{"formula": "Ni5Co4 (100)", "sg": "I4/mmm", "case": "7.4 Å thin film", "xc": "HSE06", "calculated band gap [eV]": 0.00}
{"formula": "NiIr3", "sg": "P4/mmm", "case": "Pt-on-Ni substitution, on 1 of 8 sublattice sites", "xc": "r²SCAN", "lattice constant a [Å]": 2.704, "lattice constant c [Å]": 7.383, "mean distance from the doped site to its 12 nearest neighbours [Å]": 2.673, "change in volume per atom [%]": 1.373}
{"formula": "AlPd3Pt4", "sg": "I4/mmm", "case": "neutral Al antisite on the Pd site (next to 4 Pd and 8 Pt), 32 atoms per supercell, pure elements as reference", "xc": "r2SCAN+D3(BJ)+SOC", "remark": "doubtful: it includes the strain energy of another functional's geometry", "formation energy [eV]": -2.27}
{"formula": "Pd6NbSc", "sg": "P4/mmm", "xc": "r²SCAN", "density of states within about 0.4 eV of the Fermi level [states/eV per atom]": 0.427}